Relaxed structures from a DFT study of interstitial Fe at the 90° Shockley partial in Ge (Fd-3m)

They can include metastable forms and reference structures, such as a clean host or a free molecule. Learned potentials proposed many of the starting structures, and made any amorphous part.

The defect in the dipole's cell (FeGe576, net moment 2 μB), relaxed in r2SCAN:
577
Lattice="19.6782 -19.7375 0.0104 21.9969 19.7375 -0.0297 0 0 16.0607" pbc="T T T"
Ge 20.51 -16.856 0.008
Ge 22.79 -16.017 0.009
Ge 22.698 -13.559 0.006
Ge 18.054 -12.742 0.007
Ge 24.977 -12.691 0.005
Ge 11.007 -10.287 0.01
Ge 18.022 -10.272 0.005
Ge 24.951 -10.248 0.003
Ge 20.344 -9.452 0.005
Ge 20.374 -6.989 0.007
Ge 27.275 -6.987 -0.002
Ge 15.733 -6.157 0
Ge 22.698 -6.166 0.005
Ge 29.586 -6.182 0.021
Ge 8.613 -6.14 0.005
Ge 36.342 -3.817 -0.006
Ge 15.833 -3.688 0.002
Ge 22.8 -3.704 0.006
Ge 29.629 -3.732 0.033
Ge 3.832 -2.876 0.018
Ge 18.206 -2.879 0.003
Ge 25.13 -2.881 0
Ge 18.519 -0.426 0.011
Ge 1.133 0.414 0.028
Ge 20.852 0.416 -0.008
Ge 7.674 2.919 -0.007
Ge 21.146 2.868 0.003
Ge 14.356 3.021 0.017
Ge 30.532 3.648 0.029
Ge 23.491 3.701 0.002
Ge 16.659 3.766 0.004
Ge 30.638 6.13 0.024
Ge 16.72 6.202 0.008
Ge 23.607 6.162 -0.001
Ge 32.999 6.947 -0.019
Ge 19.027 7.004 0
Ge 25.949 6.975 0.002
Ge 25.982 9.445 -0.003
Ge 12.16 9.46 -0.011
Ge 19.049 9.45 0.003
Ge 14.459 10.258 0.026
Ge 21.352 10.279 -0.006
Ge 28.314 10.267 0.007
Ge 21.319 12.736 -0.008
Ge 28.289 12.744 -0.008
Ge 16.729 13.491 -0.008
Ge 23.622 13.563 -0.012
Ge 23.527 16.023 -0.014
Ge 18.911 16.82 -0.014
Ge 3.498 -0.413 0.079
Ge 7.951 0.451 0.069
Fe 32.909 2.15 0.15
Ge 14.435 12.691 0.063
Ge 31.937 -2.926 0.169
Ge 13.924 0.643 0.275
Ge 32.517 -0.573 0.799
Ge 11.604 0.651 1.304
Ge 34.837 -0.64 1.754
Ge 11.043 3.003 1.84
Ge 12.199 -6.079 1.94
Ge 12.235 -3.574 1.873
Ge 24.331 0.406 1.946
Ge 34.176 3.538 1.922
Ge 8.717 7.07 1.937
Ge 17.046 -16.861 2.01
Ge 19.34 -16.018 2.014
Ge 19.235 -13.561 2.012
Ge 26.126 -13.525 1.997
Ge 14.507 -12.791 2.008
Ge 21.536 -12.736 2.011
Ge 14.506 -10.294 2.002
Ge 21.5 -10.28 2.009
Ge 28.379 -10.245 1.984
Ge 16.844 -9.461 2.015
Ge 30.692 -9.49 2.005
Ge 9.838 -9.429 2.021
Ge 23.802 -9.448 2.012
Ge 30.686 -7.071 2.014
Ge 16.877 -6.982 2.019
Ge 23.825 -7 2.012
Ge 9.845 -6.921 2.009
Ge 19.221 -6.17 2.017
Ge 26.132 -6.189 2.007
Ge 5.036 -3.686 2.032
Ge 19.326 -3.702 2.022
Ge 26.211 -3.744 2.009
Ge 28.517 -2.962 2.048
Ge 35.237 -3.036 2.019
Ge 21.675 -2.877 2.012
Ge 7.357 -2.825 2.041
Ge 14.679 -2.815 1.987
Ge 28.735 -0.521 1.979
Ge 21.961 -0.422 1.994
Ge 17.49 0.424 2.041
Ge 39.378 0.414 1.987
Ge 4.267 2.887 2.01
Ge 17.715 2.881 2.017
Ge 24.649 2.86 1.997
Ge 27.043 3.646 1.99
Ge 20.037 3.704 2.013
Ge 6.511 3.771 1.978
Ge 13.271 3.899 1.998
Ge 27.126 6.13 1.998
Ge 34.168 6.054 1.97
Ge 20.145 6.16 2.009
Ge 13.299 6.304 2.012
Ge 29.481 6.949 2.043
Ge 15.608 7.036 2.016
Ge 22.465 6.993 2.006
Ge 29.503 9.446 2.017
Ge 15.612 9.463 2.029
Ge 22.5 9.455 2.005
Ge 17.907 10.273 2.012
Ge 24.821 10.28 2.002
Ge 17.872 12.714 2.014
Ge 24.797 12.747 2
Ge 20.157 13.549 2.003
Ge 27.116 13.583 2.001
Ge 20.061 15.999 1.996
Ge 22.337 16.845 1.992
Ge 22.025 19.307 2.001
Ge 32.971 -6.268 2.105
Ge 15.177 -0.384 2.085
Ge 4.673 0.436 2.085
Ge 31.547 2.663 2.082
Ge 32.958 -3.84 2.171
Ge 7.087 -0.354 2.195
Ge 30.978 0.292 2.484
Ge 11.741 -0.355 3.607
Ge 35.781 0.35 3.84
Ge 11.131 -2.763 3.908
Ge 38.189 -0.443 3.94
Ge 35.476 2.818 3.921
Ge 9.887 3.857 3.861
Ge 9.873 6.28 3.921
Ge 20.515 -16.852 4.023
Ge 22.793 -16.01 4.027
Ge 15.727 -13.586 4.009
Ge 22.691 -13.56 4.02
Ge 18.048 -12.752 4.016
Ge 24.979 -12.729 4.016
Ge 11.009 -10.302 4.018
Ge 18.021 -10.285 4.017
Ge 24.939 -10.287 4.015
Ge 20.343 -9.463 4.017
Ge 27.231 -9.468 4
Ge 13.337 -9.428 4.002
Ge 20.375 -7 4.019
Ge 27.232 -7.043 4.014
Ge 13.353 -6.923 3.981
Ge 29.543 -6.311 4.021
Ge 22.694 -6.171 4.019
Ge 8.683 -6.053 4.028
Ge 15.715 -6.13 4.025
Ge 29.566 -3.908 4.039
Ge 22.796 -3.713 4.017
Ge 15.788 -3.648 4.034
Ge 8.672 -3.531 4.021
Ge 3.803 -2.886 4.03
Ge 18.183 -2.864 4.031
Ge 25.117 -2.891 4.014
Ge 3.48 -0.422 4.035
Ge 25.333 -0.432 3.996
Ge 1.155 0.424 4.009
Ge 20.87 0.414 4.038
Ge 27.646 0.368 3.961
Ge 28.162 2.802 4.029
Ge 14.292 2.91 3.982
Ge 21.16 2.869 4.017
Ge 7.623 3.018 4.012
Ge 16.603 3.713 4.02
Ge 23.508 3.698 4.005
Ge 37.8 3.682 3.97
Ge 16.697 6.166 4.022
Ge 23.62 6.165 4.008
Ge 33.007 6.925 3.994
Ge 19.009 6.98 4.015
Ge 25.965 6.981 4.002
Ge 12.16 7.075 4.016
Ge 19.039 9.43 4.015
Ge 12.154 9.493 4.024
Ge 26.002 9.461 4.004
Ge 14.466 10.249 4.043
Ge 21.341 10.267 4.014
Ge 28.337 10.306 4.015
Ge 21.309 12.724 4.011
Ge 28.337 12.8 4.006
Ge 16.724 13.513 4.031
Ge 23.61 13.553 4.005
Ge 23.508 16.01 3.999
Ge 18.907 16.842 4.001
Ge 36.344 -3.785 4.052
Ge 18.498 -0.411 4.088
Ge 14.034 0.447 4.064
Ge 30.612 3.578 4.147
Ge 30.651 6.087 4.065
Ge 14.449 12.672 4.079
Ge 31.797 -3.01 4.202
Ge 8.052 0.63 4.298
Ge 31.199 -0.677 4.774
Ge 10.361 0.643 5.341
Ge 28.888 -0.659 5.783
Ge 39.36 0.409 5.942
Ge 10.921 2.985 5.869
Ge 17.016 -16.865 6.016
Ge 19.32 -16.029 6.026
Ge 19.224 -13.569 6.028
Ge 26.124 -13.51 6.038
Ge 14.554 -12.743 6.018
Ge 21.529 -12.744 6.029
Ge 14.528 -10.264 6.007
Ge 21.491 -10.288 6.029
Ge 28.386 -10.259 6.003
Ge 23.795 -9.462 6.023
Ge 30.685 -9.463 6.042
Ge 9.839 -9.445 6.029
Ge 16.861 -9.448 6.022
Ge 16.891 -6.979 6.021
Ge 23.813 -7.015 6.027
Ge 9.845 -6.938 6.03
Ge 19.232 -6.169 6.025
Ge 26.117 -6.212 6.022
Ge 12.193 -6.091 6.006
Ge 26.171 -3.778 6.028
Ge 5.018 -3.706 6.027
Ge 19.34 -3.707 6.026
Ge 12.221 -3.588 5.982
Ge 28.472 -3.037 6.02
Ge 21.687 -2.877 6.027
Ge 35.172 -2.929 6.03
Ge 7.319 -2.82 6.017
Ge 34.89 -0.46 5.954
Ge 21.978 -0.425 6.04
Ge 24.31 0.419 6.025
Ge 4.273 2.9 6.023
Ge 17.701 2.873 6.03
Ge 24.631 2.872 6.021
Ge 13.231 3.745 5.998
Ge 20.033 3.695 6.02
Ge 27.006 3.681 6.015
Ge 34.321 3.662 5.987
Ge 6.522 3.793 6.04
Ge 34.231 6.139 6
Ge 13.266 6.191 6.008
Ge 20.143 6.156 6.021
Ge 27.112 6.152 6.018
Ge 8.733 7.047 5.957
Ge 15.573 6.993 6.031
Ge 22.466 6.982 6.016
Ge 29.468 6.96 6.044
Ge 15.593 9.434 6.049
Ge 22.5 9.444 6.017
Ge 29.499 9.451 6.023
Ge 17.897 10.242 6.023
Ge 24.821 10.266 6.013
Ge 17.874 12.683 6.022
Ge 24.791 12.733 6.009
Ge 20.151 13.553 6.016
Ge 27.107 13.567 6.011
Ge 20.063 16.011 6.011
Ge 22.343 16.851 6.008
Ge 22.045 19.318 5.981
Ge 30.68 -7.043 6.052
Ge 32.98 -6.272 6.098
Ge 14.633 -2.815 6.067
Ge 6.806 -0.382 6.127
Ge 4.504 0.433 6.066
Ge 17.318 0.429 6.098
Ge 32 2.794 6.131
Ge 32.955 -3.853 6.156
Ge 14.892 -0.346 6.203
Ge 32.611 0.381 6.443
Ge 10.23 -0.388 7.618
Ge 10.852 -2.801 7.913
Ge 27.934 0.342 7.875
Ge 36.041 0.378 7.923
Ge 9.891 3.844 7.911
Ge 20.507 -16.855 8.035
Ge 22.788 -16.017 8.038
Ge 15.737 -13.566 8.033
Ge 22.697 -13.559 8.036
Ge 18.055 -12.737 8.038
Ge 24.976 -12.692 8.036
Ge 11.009 -10.298 8.039
Ge 18.023 -10.27 8.036
Ge 24.949 -10.25 8.034
Ge 13.346 -9.455 8.018
Ge 20.345 -9.45 8.036
Ge 27.251 -9.433 8.011
Ge 13.378 -6.966 7.997
Ge 20.375 -6.988 8.039
Ge 27.271 -6.993 8.029
Ge 15.732 -6.16 8.03
Ge 22.699 -6.165 8.037
Ge 8.613 -6.141 8.034
Ge 36.327 -3.8 8.012
Ge 8.53 -3.665 8.025
Ge 15.833 -3.69 8.033
Ge 22.803 -3.703 8.04
Ge 3.831 -2.874 8.049
Ge 18.205 -2.88 8.034
Ge 25.134 -2.88 8.033
Ge 18.517 -0.427 8.042
Ge 25.511 -0.434 7.971
Ge 38.346 -0.437 7.982
Ge 20.851 0.416 8.025
Ge 28.205 2.811 7.984
Ge 35.53 2.818 8.004
Ge 7.675 2.919 8.023
Ge 21.148 2.868 8.032
Ge 14.355 3.021 8.046
Ge 23.494 3.7 8.028
Ge 37.832 3.705 8.011
Ge 16.656 3.767 8.034
Ge 30.65 6.089 8.038
Ge 16.719 6.203 8.038
Ge 23.609 6.162 8.028
Ge 9.866 6.266 7.966
Ge 33.001 6.933 8.009
Ge 12.165 7.039 8.011
Ge 19.026 7.002 8.029
Ge 25.952 6.973 8.027
Ge 19.05 9.448 8.032
Ge 25.984 9.443 8.025
Ge 12.16 9.46 8.022
Ge 21.352 10.28 8.023
Ge 28.316 10.261 8.033
Ge 21.318 12.737 8.021
Ge 28.291 12.74 8.022
Ge 16.723 13.503 8.018
Ge 23.622 13.564 8.018
Ge 23.528 16.024 8.016
Ge 18.898 16.832 8.014
Ge 29.578 -6.192 8.055
Ge 29.613 -3.747 8.065
Ge 3.499 -0.411 8.11
Ge 1.134 0.416 8.059
Ge 7.952 0.451 8.1
Ge 30.619 3.586 8.058
Ge 14.459 10.257 8.06
Ge 14.434 12.689 8.098
Ge 31.924 -2.982 8.196
Ge 13.923 0.643 8.305
Ge 32.49 -0.64 8.728
Ge 11.604 0.651 9.334
Ge 34.804 -0.635 9.759
Ge 12.233 -3.575 9.902
Ge 11.042 3.003 9.871
Ge 17.055 -16.854 10.037
Ge 19.348 -16.014 10.044
Ge 19.238 -13.557 10.042
Ge 26.127 -13.524 10.028
Ge 14.509 -12.795 10.04
Ge 21.54 -12.73 10.042
Ge 14.503 -10.297 10.035
Ge 21.506 -10.273 10.04
Ge 28.379 -10.245 10.015
Ge 16.842 -9.463 10.046
Ge 30.692 -9.49 10.038
Ge 9.839 -9.432 10.046
Ge 23.809 -9.438 10.043
Ge 30.686 -7.071 10.048
Ge 23.837 -6.987 10.043
Ge 9.844 -6.923 10.037
Ge 19.221 -6.17 10.048
Ge 26.147 -6.168 10.038
Ge 12.198 -6.08 9.969
Ge 26.239 -3.715 10.043
Ge 35.227 -3.025 10.042
Ge 21.674 -2.877 10.044
Ge 14.677 -2.815 10.017
Ge 28.812 -0.45 10.008
Ge 21.962 -0.422 10.026
Ge 24.333 0.405 9.977
Ge 39.373 0.418 10.012
Ge 4.269 2.888 10.039
Ge 17.713 2.881 10.045
Ge 24.648 2.859 10.023
Ge 34.18 3.529 10.006
Ge 27.041 3.648 10.012
Ge 20.034 3.704 10.039
Ge 6.512 3.771 10.007
Ge 13.271 3.899 10.028
Ge 27.126 6.13 10.026
Ge 34.164 6.053 10.012
Ge 20.145 6.16 10.037
Ge 13.299 6.304 10.043
Ge 15.608 7.036 10.048
Ge 22.465 6.993 10.034
Ge 8.718 7.071 9.969
Ge 29.507 9.433 10.04
Ge 22.5 9.455 10.033
Ge 17.907 10.273 10.038
Ge 24.822 10.279 10.03
Ge 17.871 12.714 10.035
Ge 24.798 12.746 10.028
Ge 20.156 13.552 10.03
Ge 27.117 13.582 10.029
Ge 20.058 16.003 10.019
Ge 22.335 16.846 10.02
Ge 22.021 19.308 10.028
Ge 16.876 -6.983 10.05
Ge 32.971 -6.271 10.144
Ge 5.036 -3.687 10.061
Ge 19.325 -3.703 10.053
Ge 28.553 -2.911 10.083
Ge 7.358 -2.825 10.07
Ge 15.175 -0.384 10.115
Ge 4.674 0.437 10.115
Ge 17.488 0.424 10.07
Ge 31.717 2.767 10.132
Ge 29.487 6.928 10.059
Ge 15.612 9.463 10.062
Ge 32.955 -3.844 10.212
Ge 7.088 -0.354 10.224
Ge 31.107 0.365 10.461
Ge 11.74 -0.355 11.637
Ge 11.131 -2.763 11.938
Ge 35.768 0.333 11.867
Ge 9.887 3.856 11.891
Ge 20.525 -16.85 12.05
Ge 15.73 -13.585 12.042
Ge 22.695 -13.556 12.05
Ge 18.051 -12.751 12.047
Ge 24.982 -12.723 12.046
Ge 11.006 -10.294 12.049
Ge 18.024 -10.283 12.048
Ge 24.945 -10.279 12.046
Ge 20.346 -9.46 12.048
Ge 27.238 -9.457 12.031
Ge 13.337 -9.424 12.033
Ge 20.378 -6.998 12.049
Ge 27.244 -7.027 12.045
Ge 13.351 -6.92 12.011
Ge 22.698 -6.167 12.049
Ge 22.801 -3.711 12.047
Ge 25.123 -2.886 12.044
Ge 25.347 -0.43 12.022
Ge 38.185 -0.445 11.963
Ge 1.155 0.424 12.035
Ge 27.664 0.377 11.984
Ge 35.503 2.808 11.978
Ge 14.292 2.909 12.012
Ge 21.155 2.869 12.043
Ge 7.622 3.018 12.042
Ge 16.604 3.712 12.049
Ge 23.5 3.699 12.028
Ge 37.821 3.681 12.003
Ge 23.618 6.166 12.036
Ge 9.874 6.279 11.952
Ge 33.001 6.936 12.027
Ge 19.009 6.98 12.044
Ge 25.963 6.981 12.031
Ge 12.161 7.073 12.047
Ge 19.039 9.431 12.042
Ge 26.001 9.461 12.032
Ge 21.342 10.267 12.042
Ge 28.338 10.301 12.038
Ge 21.31 12.724 12.038
Ge 28.338 12.797 12.031
Ge 23.611 13.552 12.033
Ge 23.507 16.009 12.026
Ge 18.91 16.841 12.027
Ge 22.8 -16.007 12.055
Ge 29.555 -6.289 12.052
Ge 8.683 -6.053 12.056
Ge 15.714 -6.129 12.055
Ge 29.589 -3.878 12.07
Ge 36.351 -3.795 12.064
Ge 15.787 -3.647 12.064
Ge 8.671 -3.532 12.051
Ge 3.803 -2.887 12.058
Ge 18.181 -2.863 12.06
Ge 3.481 -0.423 12.062
Ge 18.495 -0.41 12.118
Ge 14.033 0.447 12.094
Ge 20.866 0.414 12.066
Ge 28.132 2.812 12.065
Ge 30.567 3.6 12.138
Ge 30.642 6.103 12.107
Ge 16.698 6.165 12.053
Ge 12.155 9.491 12.055
Ge 14.466 10.25 12.077
Ge 14.449 12.673 12.116
Ge 16.727 13.506 12.053
Ge 31.815 -2.957 12.239
Ge 8.052 0.63 12.328
Ge 31.242 -0.588 12.801
Ge 10.36 0.642 13.371
Ge 28.913 -0.628 13.812
Ge 10.922 2.984 13.9
Ge 17.038 -16.87 14.042
Ge 14.568 -12.72 14.048
Ge 28.387 -10.256 14.033
Ge 14.535 -10.247 14.038
Ge 12.192 -6.088 14.036
Ge 12.221 -3.585 14.013
Ge 28.491 -3.012 14.05
Ge 7.319 -2.821 14.047
Ge 34.939 -0.526 13.989
Ge 24.31 0.42 14.047
Ge 39.362 0.403 13.968
Ge 24.611 2.873 14.047
Ge 13.232 3.744 14.029
Ge 26.975 3.687 14.045
Ge 34.346 3.723 13.992
Ge 13.267 6.19 14.038
Ge 34.244 6.187 14.032
Ge 8.733 7.049 13.987
Ge 22.466 6.982 14.046
Ge 22.5 9.445 14.046
Ge 24.821 10.266 14.043
Ge 17.875 12.682 14.049
Ge 24.791 12.733 14.039
Ge 20.153 13.549 14.044
Ge 27.108 13.564 14.038
Ge 20.067 16.006 14.038
Ge 22.346 16.849 14.036
Ge 22.048 19.316 14.007
Ge 19.336 -16.029 14.054
Ge 19.228 -13.569 14.058
Ge 26.125 -13.509 14.068
Ge 21.532 -12.741 14.059
Ge 21.496 -10.284 14.059
Ge 23.799 -9.455 14.053
Ge 30.687 -9.46 14.07
Ge 9.836 -9.439 14.06
Ge 16.867 -9.439 14.052
Ge 16.894 -6.972 14.051
Ge 23.82 -7.008 14.057
Ge 30.683 -7.04 14.081
Ge 9.844 -6.934 14.06
Ge 32.977 -6.255 14.129
Ge 19.235 -6.165 14.054
Ge 26.126 -6.2 14.052
Ge 26.187 -3.763 14.057
Ge 5.017 -3.708 14.055
Ge 19.341 -3.704 14.054
Ge 35.201 -2.973 14.06
Ge 21.686 -2.875 14.054
Ge 14.632 -2.813 14.098
Ge 21.978 -0.424 14.066
Ge 4.503 0.433 14.095
Ge 17.317 0.429 14.128
Ge 4.274 2.9 14.054
Ge 17.702 2.873 14.06
Ge 31.982 2.946 14.125
Ge 20.033 3.696 14.05
Ge 6.522 3.794 14.071
Ge 20.142 6.157 14.051
Ge 27.104 6.157 14.051
Ge 15.574 6.991 14.061
Ge 29.457 6.976 14.082
Ge 15.595 9.431 14.079
Ge 29.493 9.462 14.054
Ge 17.899 10.241 14.052
Ge 32.958 -3.829 14.193
Ge 6.805 -0.383 14.157
Ge 14.892 -0.345 14.233
Ge 32.717 0.404 14.491
Ge 10.23 -0.388 15.649
Ge 10.852 -2.8 15.944
Ge 27.926 0.337 15.906
Ge 36.068 0.35 15.949
Ge 9.89 3.844 15.941
Ge 13.346 -9.449 16.049
Ge 27.254 -9.428 16.04
Ge 13.378 -6.962 16.028
Ge 38.369 -0.452 16.015
Ge 25.503 -0.435 15.995
Ge 28.165 2.808 16.005
Ge 35.544 2.795 15.997
Ge 37.847 3.7 16.027
Ge 9.866 6.265 15.996
Ge 12.165 7.039 16.041
Ge 15.733 -13.567 16.062
Ge 8.529 -3.665 16.056
